DFT results

* Hg4Zn6Te5SSe4 [Pm]: DFT (PBEsol) (remark: doubtful: it includes the strain energy of another functional's geometry) heat of formation -0.34 eV/atom
* orthorhombic ordered Ga0.6Al0.4As0.2Sb0.8 [Imm2, no. 44]: DFT (PBEsol) a 4.280 Å, cell length b 4.284 Å, lattice parameter c 30.09 Å, ρ_calc 4.967 g cm⁻³, ⟨dNN⟩ 2.602 Å, shortest interatomic distance 2.516 Å
* rhombohedral Si2C3 [R-3m, no. 166]: GFN1-xTB (tight binding) calculated max. energy gap near EF 0.960 eV, calculated E_LUMO − E_HOMO 0.960 eV
* cubic Co3NiSi8 [Pm-3m, no. 221]: DFT-LDA DOS within ~0.4 eV of EF 0.269 states/eV per atom
* LiLa4AuO8 [Cmmm], neutral H interstitial, 28-atom cell: DFT (PBEsol) net spin magnetization integrated over the cell 1 Bohr magnetons, maximum site-projected spin moment 0.410 Bohr magnetons
* CuPt-ordered GaP0.5As0.5(11-20) [R3m, no. 160], 7.8 Å film: DFT-LDA ionisation energy 5.22 eV
* chalcopyrite AgInSe2 [I-42d, no. 122], neutral selenium-on-silver antisite, 32-atom cell, from the pure elements: DFT-LDA (remark: doubtful: it includes the strain energy of another functional's geometry) defect formation energy 1.58 eV
* hexagonal LiHg3(0001) [P63/mmc, no. 194], 4.7 Å film: WC (remark: doubtful: it includes the strain energy of another functional's geometry) surface energy γ 0.46 J/m^2